First-principles data

defect chalcopyrite CdGa2Se4 (space group I-4)
functional: HSE
theoretical min. direct gap: 2.40 eV
theoretical band gap with SOC: 2.25 eV
experimental value: smallest direct gap 2.43 eV (optical absorption), band gap 2.43 eV (defect chalcopyrite, 298 K)

In3VO6 (indium vanadium oxide) (space group R-3), (12-32) surface plane
functional: r²SCAN
γ_surf: 1.12 J/m2